HSE06+D3 predicts that a sheet of BiRhBr6 (C2) (3 layers) has an ionisation energy of 7.10 eV.
DFT-HSE06 predicts that a (110) film of SrLaAgIn (about 8 Å thick, with Ga for the outermost In) has a WF of 2.97 eV.
DFT-r2SCAN predicts that HgZn$_5$SeTe$_5$ (Cm) has a computed maximum gap around the Fermi energy of 1.006 eV and a computed electronic gap between occupied and empty levels of 1.006 eV.
DFT-r2SCAN gives SrHf$_{14}$Si$_9$ (P1) (well-separated dopants) (remark: doubtful: the reference from which the result counts may be unsound) a pair interaction energy E$_{int}$ (negative values indicate attraction) of 1.022 eV.
DFT-r2SCAN predicts that a neutral vacancy on the K sublattice (9-fold site) in K$_7$NbAs$_4$ (Pmn2$_1$) (simulation box of 24 atoms) has a mean outward displacement of first-shell atoms from the defect site of -0.333 Å and a maximum host-atom displacement Δr$_{max}$ of 2.379 Å.
HISS gives the ordered Mg$_{0.4}$Cd$_{0.6}$S$_{0.2}$Te$_{0.8}$ (11$\bar{2}$0) surface (R3m) (8.9 Å thin film) an EA of 3.35 eV.
DFT-PBEsol gives As substituting for P (next to 3 Ir and 6 Mg) in MgIrP (P$\bar{6}$2m) (doped with 11.1% arsenic) a N(E) within ~0.4 eV of E$_F$ of 0.270 states/eV per atom.
DFT-PBEsol gives the hexagonal uranous-uranic oxide (10$\bar{1}$0) surface (17.6 Å thin film) a γ$_{surf}$ of 0.80 J/m^2.
DFT-HSE06 gives CuIn$_3$ (P2$_1$/m) a N(E) within ~0.2 eV of E$_F$ of 0.318 states/eV per atom.
DFT-HSE06 predicts that the ordered TiNiGe$_{0.5}$Si$_{0.5}$ (010) surface (Pmc2$_1$) (14.0 Å thin film) has a WF of 3.82 eV.
r2SCAN+D3(BJ) predicts that ZrNbSnS6 (P3m1) has a lattice constant a of 3.571 Å and a lattice parameter c of 17.59 Å.
PBEsol+DMFT gives Sr$_2$CuF$_8$ (C2/m) a computed band gap E$_g$ of 0.26 eV.
DFT-r2SCAN gives a film, in (100) orientation, of SrZn$_2$As$_2$ (~8 Å thick, indexed on the ordered crystal's axes, outermost As replaced by Sb) a N(E) within ~0.2 eV of E$_F$ of 0.308 states/eV per atom.
DFT-PBEsol predicts that the Y$_5$RhAu$_4$ (101) surface (P4/mmm) (10.3 Å thin film) (remark: doubtful) has a N(E) within ~0.2 eV of E$_F$ of 0.768 states/eV per atom.
DFT-HSE06 predicts that the BeHg$_3$S$_4$ (100) surface (I$\bar{4}$2m) (5.6 Å thin film) has an EA of 4.74 eV.
AM05 predicts that Ba$_2$SrCl$_6$ (P$\bar{6}$2m) has a computed maximum gap around the Fermi energy of 4.594 eV and a computed electronic gap between occupied and empty levels of 4.594 eV.